{"compound": "B2NAs", "space_group": "P-4m2", "system": "uniaxial [001] strain of -0.8%", "method": "CAM-B3LYP", "calculated VBM–CBM gap [eV]": 3.86}
{"compound": "NiSe2", "space_group": "P-3m1", "method": "HSE12s", "calculated VBM–CBM gap [eV]": 0.00}
{"compound": "IrAlO4", "space_group": "I41md", "method": "DFT-HSE06", "softest optical mode frequency at q = 0 (negative if unstable) [1/cm]": 192.8}
{"compound": "SrNi2Al", "space_group": "R-3m", "method": "HSE12", "softest optical mode frequency at q = 0 (negative if unstable) [1/cm]": 76.80}
{"compound": "Ge7C", "space_group": "Amm2", "system": "+1.6% (001) biaxial strain, out-of-plane dimension fixed", "method": "DFT-PBEsol", "softest optical mode frequency at q = 0 (negative if unstable) [1/cm]": 54.35}
{"compound": "CaCrF6", "space_group": "R-3", "method": "DFT-PBEsol", "remark": "without LO-TO splitting", "highest optical phonon frequency at Γ [1/cm]": 637}
{"compound": "Hf3ZrTa4N4", "space_group": "I4mm", "method": "r2SCAN+SOC", "atomic volume [Å3/atom]": 14.2}
{"compound": "macedonite (PbTiO3)", "system": "[100], [001] shear strain component = +3.6%", "method": "DFT (LDA)", "calculated VBM–CBM gap [eV]": 1.71}
{"compound": "Ti2WGe2Si4", "space_group": "C222", "method": "DFT-r2SCAN", "dimensionless electron–phonon coupling λ_el-ph": 0.264, "electron mean free path λ (300 K) [nm]": 12.93}
{"compound": "Cs5ClI4", "space_group": "Immm", "system": "on the lattice of Rb5ClI4", "method": "DFT-HSE06", "calculated minimum direct band gap [eV]": 5.169}
{"compound": "AuAs", "space_group": "Cmcm", "method": "DFT (LDA)", "softest optical mode frequency at q = 0 (negative if unstable) [1/cm]": 61.18}
{"compound": "AlPGeS", "space_group": "P3m1", "system": "in the unit cell of AlPSiS", "method": "DFT (LDA)", "calculated minimum direct band gap [eV]": 1.821}